Cs2GeCl5Br [I4mm], (100) surface, 11.0 Å film; r²SCAN; electron affinity 4.67 eV
MgBaAsH [P4/nmm], neutral hydrogen interstitial, 32 atoms/cell; TASK; net spin moment of the cell 1 μB; largest spin moment on one atom 0.196 μB